compound & space group & case & method & remark & result \\
\hline
gaseous AlCl(NH2) & - & name: amidochloroaluminium & CCSD(T)//ωB97X-D3(BJ) & not checked against measurements & vertical ionization energy 8.31 eV; adiabatic ionization energy 7.30 eV; vertical electron affinity 1.31 eV; adiabatic electron affinity 1.73 eV; anion vertical detachment energy 2.18 eV \\
Os2Al3 & I4/mmm & (100) top surface, current along [010], single crystal with fully diffuse surfaces & r2SCAN + a Boltzmann size-effect model & not checked against measurements; its bulk resistivity comes from a calculation that missed its lab check & square-wire resistivity at 295 K (5 nm wide) 22.1 μΩ cm; square-wire resistivity at 295 K (10 nm wide) 16.2 μΩ cm; square-wire resistivity at 295 K (20 nm wide) 13.0 μΩ cm \\